Calculated properties

Si4TiZn2Zr in P4mm, on the lattice of ZrTiCu2Si4 by r2SCAN+SOC → density of states within about 0.2 eV of the Fermi energy 0.309 states/eV per atom
Al2Hf6Ni in P-62m by optB86b-vdW → density of states within about 0.2 eV of the Fermi energy 1.008 states/eV per atom
CuO2Sr in Cmcm, -3% biaxial strain in the (010) plane, other dimensions held by HSE06 (remark: doubtful: a missing or small moment may come from starting with too little spin, or none) → density of states within about 0.2 eV of the Fermi energy 0.127 states/eV per atom
SeTe5Zr3 in P3m1, +1.6% biaxial strain in the (0001) plane, other dimensions held by LDA → density of states within about 0.2 eV of the Fermi energy 0.276 states/eV per atom